| Crystal | Symmetry | Case | Functional | Result | observed |
|---|---|---|---|---|---|
| tetragonal Mg₂SnGeAs₄ | I-4 | - | AMSET without the carriers' screening of phonons (r²SCAN's bands fitted to HSE06's, with spin-orbit coupling) | thermoelectric power from AMSET for 10¹⁹ electrons/cm³ at 900 K -208 μV K⁻¹; polar optical phonon scattering rate of electrons in the pure crystal at 900 K 37.0 per ps; POP share of the total electron scattering rate at 900 K (pure crystal) 89 %; electrical conductivity σ calculated with AMSET for 10¹⁹ cm⁻³ electron doping at 900 K 239 S/cm | - |
| monoclinic CuNbTe₂ | P2₁/m | - | rev-vdW-DF2 | volume per atom 22.4 A^3/atom | - |
| hexagonal Sc₆ZnTe₂ | P-62m | - | Meep, on r²SCAN | extinction ratio of the wire-grid polariser at a wavelength of 248 nm 33.4 dB; wire-grid transmittance T at λ = 248 nm 44 % | - |
| orthorhombic BaY₂ZnO₅ | Pnma | - | HSE06 | calculated bandgap energy 4.71 eV | - |
| monoclinic Ba₂BiNbO₆(112) surface | C2/m | - | r²SCAN+rVV10 | γ_surf 0.84 J m⁻² | - |
| tetragonal S₄N₄(312) surface | I-42m | - | r2SCAN | γ_surf 0.03 J m⁻² | - |
| hexagonal DyAuIn(11-21) surface | P-62m | - | r2SCAN | γ_surf 1.11 J m⁻² | - |
| triclinic Cs₄In₂S₅ | P-1 | - | an optimally tuned hybrid (PBE-based) | SR exact-exchange weight from optimal tuning 33.2 %; spatial spread of the Wannier orbital on which the hybrid functional is tuned 2.72 Å² | - |
| orthorhombic MgGeN₂ | - | - | HSE06 | κph(300 K) along a from HSE06 Boltzmann transport calculations 64.21 W/(m·K); κph,b (300 K, HSE06 BTE) 67.21 W/(m·K); lattice thermal conductivity along the c axis at room temperature (BTE, HSE06) 69.63 W/(m·K); HSE06 BTE mean free path Λ50 at 50% thermal conductivity accumulation at room temperature 290.6 nm; κL,avg (300 K, isotopically pure, BTE, HSE06) 73.84 W/(m·K); fractional four-phonon scattering rate Γ4/Γ_tot of heat-carrying phonons at room temperature from the HSE06 Boltzmann transport equation (BTE) 1.9 % | - |
| orthorhombic Na₂ZnSe₂ | Ibam | temperature: 300, mass of: Na, mass: 39.1 | Boltzmann equation in r²SCAN+rVV10, with Na's mass set to 39.1 | r2SCAN Boltzmann-transport lattice thermal conductivity κ_lat at room temperature, averaged over x, y and z, with the mass of one element artificially changed 1.15 W/(m·K); r2SCAN Boltzmann-transport lattice thermal conductivity κl along the best-conducting direction at room temperature after mass substitution on one element 1.36 W/(m·K); smallest principal component of the lattice thermal conductivity tensor at room temperature from the Boltzmann transport equation with r²SCAN and a modified mass for one element 0.93 W/(m·K); lattice thermal conductivity anisotropy κ_max/κ_min at room temperature with one element's mass changed (BTE, r2SCAN) 1.47; isotopically pure average lattice thermal conductivity at room temperature (r2SCAN, BTE, one element's mass changed) 1.15 W/(m·K); mean fractional linewidth ⟨Γ/ω⟩ at room temperature from the phonon BTE (r2SCAN, one element assigned a different mass) 5.28 % | - |
| monoclinic BaSnS₂ | P2₁/c | - | HSE06 | calculated minimum vertical gap between the valence and conduction bands 2.44 eV | band gap 2.4 eV (monoclinic) |
| tetragonal TiGeO₄ | P-42₁m | - | HSE06 | calculated bandgap energy 3.26 eV | - |
| rhombohedral Sc₅SeS₄ | R-3m | - | PBEsol | logarithmically averaged phonon energy ħω_log 18.1 meV; intrinsic London penetration depth 51 nm; ξ0 (clean limit) 85 nm; relative width of the superconducting gap distribution on the Fermi surface 49 %; electron–phonon coupling constant times mean square phonon energy 313 meV² | - |
| orthorhombic MgAlCrS₄ | Pnma | - | r2SCAN | volume per atom 19.2 A^3/atom | - |
| vacancy-ordered double perovskite Rb₂HfCl₆ | - | - | the Bethe-Salpeter equation (on r²SCAN's bands) | BSE binding energy of the lowest singlet exciton 1.832 eV; exciton singlet–triplet splitting 218.1 meV; f_osc (first bright exciton, optimal polarization) 2.14 per nm³; total oscillator strength density of the lowest-lying bright exciton 2.14 per nm³; energy spacing from the lowest singlet exciton (S1) to the first nondark one 378 meV; energy of the first bright exciton relative to the lowest singlet exciton 378 meV | - |
| tetragonal LaSF | P4/nmm | - | HSE06 | calculated bandgap energy 2.39 eV | optical gap 3.0 eV (tetragonal, PbFCl type, diffuse reflectance) |